Compound; Symmetry; Case; Theory; Remark; Result
β-Al2TiO5; Cmcm; Cr on Al's site; the study of a defect (r2SCAN, against HSE06's band edges); -; "defect formation enthalpy at mid-gap EF under the growth conditions most favourable to the defect 0.24 eV; ΔHf of the defect at EF = E_VBM + Eg/2 on its energetically preferred site, in its most favorable growth limit 0.24 eV"
Y4GaTe3; Cmmm, orthorhombic; (010)-oriented surface; DFT-r2SCAN; -; surface energy per unit area 0.60 J/m2
Na3AuO; Pm-3m; -; DFT-r2SCAN; -; V/N 18.7 Å³/atom
Au3In20TiSe32; Fmm2, orthorhombic; -; r2SCAN+rVV10; -; V/N 28.4 Å³/atom
ScZrSe6; Pm; (001) surface; r2SCAN+rVV10; -; surface energy per unit area 0.17 J/m2
W2Tc3Al; P4/mmm, tetragonal; (103)-oriented surface; DFT-r2SCAN; -; workfunction 4.84 eV
MgIn2Se2S2; R-3m; -; HSE06+D3; -; V/N 24.5 Å³/atom
HoRh2Ge2; I4/mmm, tetragonal; (001)-oriented surface, slab: large; DFT-r2SCAN; -; "adsorption energy E_ads of H at the r2SCAN level -0.17 eV; *CO adsorption energy ΔE from r2SCAN -1.253 eV; r²SCAN adsorption energy difference ΔE_H − ΔE_CO 1.08 eV"
hexagonal MoSi2; -; (10-11)-oriented surface; DFT-r2SCAN; -; surface energy per unit area 2.15 J/m2
spinel MgSc2Se4; -; interstitial H (H_i); the study of a defect (r2SCAN+rVV10, against HSE06's band edges); -; defect formation enthalpy at mid-gap EF under the growth conditions most favourable to the defect 1.64 eV
SrZrGe2O7; P21/c, monoclinic; -; r2SCAN+rVV10; with most of the surface rearranged; "average surface energy of the equilibrium crystal shape 1.14 J/m2; area fraction of the dominant facet family in the Wulff shape 28 %; flatness of the equilibrium crystal shape 1.14; equilibrium crystal shape (ECS) elongation 1.16; sphericity of the Wulff shape 0.902; formation energy of a 5 nm nanoparticle -2.572 eV atom⁻¹"
CuGe12Si16P3; P1, triclinic; interstitial Mg (Mg_i); the study of a defect (r2SCAN, against HSE06's band edges); -; "defect formation enthalpy at mid-gap EF under the growth conditions most favourable to the defect 1.68 eV; interstitial formation energy at mid-gap (elemental reference) 0.60 eV"
Nb2Te2Se; P21/m; -; r2SCAN+rVV10; -; "shear modulus 39 GPa; Young's modulus (Y) 99 GPa"
Zn2GaO2N; Cmc21, orthorhombic; (100)-oriented surface, against: water; r2SCAN+rVV10; -; "semilocal IP 6.06 eV; semi-local DFT electron affinity (EA) 4.66 eV"
CsPr(CO3)2; P-1, triclinic; -; r2SCAN+rVV10; -; formation energy per atom -2.33 eV atom⁻¹
sodalite-type Ca4Al6O12Te; -; -; DFT-HSE06; -; calculated E_gap 4.19 eV
ErOF; R-3m; -; DD-r2SCANH; 4f levels left out; calculated E_gap 8.45 eV
Fe3GaGe2; P6/mmm, hexagonal; -; DFT-r2SCAN; -; energy cost of the most favourable interchange of two atoms of different species 0.21 eV
BaCa2O3; P-3m1, trigonal; (10-12)-oriented surface; DFT-r2SCAN; -; IP 3.72 eV
Cu2As; P4/nmm, tetragonal; -; DFT-r2SCAN; -; bulk elastic modulus 120 GPa
K3DyAs2S8; C2/c; interstitial Cd; r2SCAN+rVV10, against HSE06's band edges; 4f levels left out; "donor ionisation energy (EC − ED) 1.54 eV; acceptor ionization energy 2.07 eV; depth ΔE of the deepest defect level from the closer of Ec and Ev 1.23 eV"
CaMn2F6; P-31m; -; DFT-r2SCAN; the magnetic order is undecided; "maximum atomic magnetic moment μ_max 4.25 μB; saturation magnetization 0.93 T; E(lowest non-FM order) − E(FM) 0.0 meV per magnetic atom"
Cu7AsS6; P213, cubic; -; DFT-r2SCAN; -; "density 5.11 g/cm3; signed distance to the hull of all other phases (positive above) 103 meV atom⁻¹; atomization energy per atom 3.60 eV atom⁻¹"
PbSe3; P21/m, monoclinic; -; r2SCAN+rVV10; -; V/N 28.8 Å³/atom
Zr3As; P42/n, tetragonal; -; DFT-r2SCAN; -; "equilibrium crystal shape (ECS) elongation 1; flatness of the equilibrium crystal shape 1.01; area fraction of the dominant facet family in the Wulff shape 17 %; average surface energy of the equilibrium crystal shape 1.76 J/m2; formation energy of a 5 nm nanoparticle -0.552 eV atom⁻¹; sphericity of the Wulff shape 0.97"
Ca4AuZn3; Pmm2, orthorhombic; -; DFT-r2SCAN; -; bulk elastic modulus 39 GPa
AgAlTe2; I-42d; (211) surface; DFT-r2SCAN; -; surface energy per unit area 0.41 J/m2
V5Sn; Cmmm, orthorhombic; -; DFT-PBEsol; -; formation energy per atom -0.04 eV atom⁻¹
Tb2TiAl9; P4/mmm; -; DFT-r2SCAN; 4f levels left out; calculated E_gap 0.00 eV
Ca4LaO(BO3)3; Cm, monoclinic; -; an estimate of Eu²⁺'s light (r2SCAN+U ΔSCF and a learned potential's force constants); -; "estimated energy difference between the Eu(II) absorption and emission maxima 0.55 eV; estimated Eu(II) PL linewidth at T = 300 K 324 meV"
melilite-type Ca2ZnSi2O7; -; (102)-oriented surface; DFT-r2SCAN; -; surface energy per unit area 1.07 J/m2
Pb7Ti8GeO32; Fmm2; -; DFT-HSE06; -; "calculated band gap including spin-orbit coupling 2.74 eV; density 7.15 g/cm3; signed distance to the hull of all other phases (positive above) 102 meV atom⁻¹"